HSE06 hybrid DFT run on Si, Ga_Si–Te_Si pair, charge 0, spin 1/2, about C3v symmetry, nucleus: Te with 3 Si at 2.61 to 2.62 Å and 1 Ga at 2.72 Å, part of the defect, 2.61 Å from the atom with the most spin (remark: the cell is far too small for this state; sensitive to the k-mesh; the isotropic part lacks core polarization; in a test radical the isotropic part was over 25% off the all-electron value) finished: tellurium-125 principal hyperfine constant smallest in magnitude = -2281 MHz, intermediate-magnitude principal value of the ¹²⁵Te hyperfine tensor = -2281 MHz, tellurium-125 hyperfine principal value, largest by magnitude = -2368 MHz